Calculated properties

1. NbV2C2 [R-3m]: PET-OMAD-S (machine-learned potential) formation energy from the elements -0.55 eV atom⁻¹
2. C14H4S12 [P-1]: r2SCAN+D3(BJ)-ATM (remark: doubtful: it includes the strain energy of another functional's geometry) formation energy from the elements 0.23 eV atom⁻¹
3. lead cadmium tin selenide (PbCdSn2Se4) [Imma]: r2SCAN configurational energy (P2/m ordering taken as zero) 0.041 meV atom⁻¹
4. Ru6Zn5Sn intermetallic [Cmmm]: r2SCAN electronic density of states near the Fermi level (within about 0.4 eV) 0.838 states/eV per atom, spin polarization near the Fermi level -42.85 %, highest spin magnetic moment among all atomic sites 1.015 μ_B
5. nickel gallium selenide (NiGaSe2) [Amm2]: MACE-MPA-0 (machine-learned potential) bulk modulus B 63 GPa
6. lithium sulfide (LiS8) [Cm]: rMS-RPBEl (remark: doubtful: the average over energy may be far from the value at the Fermi level itself, and can even change the other way) electronic density of states near the Fermi level (within about 0.2 eV) 0.186 states/eV per atom
7. MgB4 [Pnma], +2.4% biaxial strain in the (100) plane, other dimensions held: SCAN+rVV10 electron effective mass 0.44 mₑ
8. CrNi3Al2 intermetallic [Cmmm], spins 120° spiral: PBEsol (remark: doubtful) ΔE relative to the FM-initialised state 98.70 meV per Cr atom
9. TiNiSi-type MnCoSi, -2% uniaxial strain along [010]: r2SCAN magnetization M 1.30 μB/atom
10. TaRu [P4/mmm], +1% biaxial strain in the (100) plane: r2SCAN electronic density of states near the Fermi level (within about 0.2 eV) 0.940 states/eV per atom, average band velocity magnitude at EF 5.064 10⁵ m/s, elastic strain energy 3.980 meV atom⁻¹, ⟨σ∥⟩ (tension positive) 4.105 GPa
11. calcium manganese fluoride (CaMnF6) [P312]: OFR2 average volume per atom 13.3 Å3/atom
12. Cu2ZnGeS2Te2 [C2], +2.4% biaxial strain in the (001) plane, other dimensions held: PBEsol+D3(BJ) (remark: doubtful: the gap is so narrow that the bands may be crossed or inverted) calculated lowest direct bandgap 0.026 eV